RbScSe2 in R-3m by r2SCAN+rVV10 => static permittivity 13.1
brannerite CdV2O6 by DFT (r2SCAN) => static permittivity 19.3
GeO2 in I-42d by DFT (r2SCAN) => static permittivity 4.9 [experiment: GeO2 (phase not stated): static permittivity 7.44 (in the basal plane, 298 K, infrared)]
KAlF4 in P21/c by DFT (r2SCAN) => static permittivity 9.9